Simulation summary

hexagonal ZrWN2 (P-6m2, #187) by r²SCAN → electronic DOS in a window of about ±0.2 eV centered on the Fermi energy 0.131 states/eV per atom